* tetragonal AlSe4Y5 [I4/m]: r2SCAN electric field gradient (EFG) V_zz at aluminum nuclei 0.73 ×10²¹ V/m², η of the EFG at Al 0.00, magnitude of e²qQ/h at the Al site 2.59 MHz, highest Al NQR frequency 0.778 MHz, electric field gradient (EFG) V_zz at selenium nuclei 2.12 ×10²¹ V/m², η of the EFG at Se 0.60
* monoclinic tantalum pentoxide [C2/m]: r2SCAN electric field gradient (EFG) V_zz at tantalum nuclei -38.3 ×10²¹ V/m², η of the EFG at Ta 0.11, magnitude of e²qQ/h at the Ta site 2937 MHz, highest Ta NQR frequency 628 MHz
* tetragonal Au2CrPd6 [P4_2/mnm]: r2SCAN electric field gradient (EFG) V_zz at chromium nuclei -2.69 ×10²¹ V/m², η of the EFG at Cr 0.34, magnitude of e²qQ/h at the Cr site 9.75 MHz, highest Cr NQR frequency 4.97 MHz
* rhombohedral AgGa2InSc4 [R-3m]: r2SCAN electric field gradient (EFG) V_zz at gallium nuclei 1.17 ×10²¹ V/m², η of the EFG at Ga 0.00, magnitude of e²qQ/h at the Ga site 4.86 MHz, highest Ga NQR frequency 2.43 MHz